Formula & System & Method & Remark & ⁶⁹Ga principal hyperfine coupling constant (smallest in magnitude) [MHz] & Middle principal value of A(⁶⁹Ga) by magnitude [MHz] & ⁶⁹Ga principal hyperfine coupling constant (largest in magnitude) [MHz] \\
\hline
wurtzite gallium nitride & In_{Ga}-Vac_{Ga}, charge 0, spin 3/2, about Cs symmetry, nucleus: Ga with 4 N at 1.92 to 1.94 Å, 1.94 Å from the atom with the most spin, mean of 2 alike & HSE06 hybrid DFT & the isotropic part lacks core polarization & -32.9 & -33.1 & -33.9 \\